Simulation summary

monoclinic BaZrF6 (P21/c), electron carriers by r2SCAN+SOC (remark: The electrons are so heavy that they may hop rather than move in bands, which the calculation assumes) => thermoelectric power (TEP) at 600 K with doping of 1e+18 per cubic centimetre -787 uV/K, thermoelectric power (TEP) at 600 K with doping of 1e+19 per cubic centimetre -589 uV/K, thermoelectric power (TEP) at 600 K with doping of 1e+20 per cubic centimetre -390 uV/K, thermoelectric power (TEP) at 600 K with doping of 1e+21 per cubic centimetre -195 uV/K